Computed values

crystal  case  method  remark  result
bare, unpassivated (-111) surface of the monoclinic polymorph of HfO2  C atom (bonded to 2 H, N and C; one of 3 alike) of intact adsorbed Hf(NEtMe)4, adsorbed at an areal density of 0.76/nm²  HSE06 ΔSCF on r²SCAN+rVV10 geometries  not checked against measurements  core-level C 1s binding-energy shift (relative to C bonded to 2 H, N and C in gaseous Hf(NEtMe)4) -0.35 eV
clean β-Si3N4(0001) surface  C atom (bonded to H and 2 C, and to N of the surface; C-C 1.46 to 1.57 Å, C-surface N 1.54 Å) of intact adsorbed aniline, adsorbed at an areal density of 0.67/nm²  r²SCAN ΔSCF on r²SCAN+rVV10 geometries  not checked against measurements; the surface is metastable, as it has a lower form  core-level C 1s binding-energy shift (relative to C bonded to H and 2 C in gaseous aniline, 1.39 and 1.40 Å from its heavy neighbours) 2.22 eV; initial-state part of the C 1s shift (relative to C bonded to H and 2 C in gaseous aniline, 1.39 and 1.40 Å from its heavy neighbours) 3.31 eV; final-state (screening) part of the C 1s shift (relative to C bonded to H and 2 C in gaseous aniline, 1.39 and 1.40 Å from its heavy neighbours) -1.09 eV
0.5 ML O(3-fold hollow)/Mo(110)-(2×1)  C atom (bonded to 3 H and C; 2.9 Å above the adsorbate-free surface's top heavy atom) of intact adsorbed AlEt3, adsorbed at an areal density of 0.89/nm²  RPBE ΔSCF on r²SCAN+rVV10 geometries  not checked against measurements; at best metastable, as a reacted form is lower  core-level C 1s binding-energy shift (relative to C bonded to 3 H and C in gaseous AlEt3, after adding the adsorbate-free surface's work function) -1.09 eV
SiO2 layer on the 4H-SiC(1-100) surface  C atom (bonded to 3 Si at 1.79 Å; 0.0 Å from the defect's centre; 1.2 Å into the 4H-SiC from the interface) at a C dangling bond (backed by three Si) (charge -1; 1.2 Å into the 4H-SiC from the interface) in a stack  PBEsol ΔSCF on HSE06 geometries  atoms' shifts narrowly missed their lab check; one small model of the interface  core-level C 1s binding-energy shift (relative to the mean line inside the 4H-SiC without the defect) -1.99 eV; initial-state part of the C 1s shift (relative to the mean line inside the 4H-SiC without the defect) -1.93 eV; final-state (screening) part of the C 1s shift (relative to the mean line inside the 4H-SiC without the defect) -0.06 eV